DFT results

Compound; System; Method; Result
gas-phase protonolysis TS for SiHCl3 + (CH3)2NNH2 → SiHCl2NHN(CH3)2 + HCl; S = 0 pathway; ωB97X-D3(BJ); "r(H–Cl) for the bond being formed 1.80 Å; Mayer bond order of the incipient H···Cl bond 0.36"
transition-state structure for vapor-phase formation of NH3 and SiCl(NH2)3 from HCl and Si(NH2)4; "singlet path, step 1 of 2; second reactant: a molecular model of an amino group; surface modeled: silicon nitride"; ωB97X-D3(BJ); "H-Cl bond length (bond that breaks during the reaction) 1.46 Å; Mayer bond order of the reaction's scissile H–Cl bond 0.68; Si-N bond length (bond that breaks during the reaction) 1.78 Å; Mayer bond order of the reaction's scissile Si–N bond 0.96; H–N distance (bond formed in the reaction) 1.41 Å; MBO(H–N) for the bond formed during the reaction 0.31"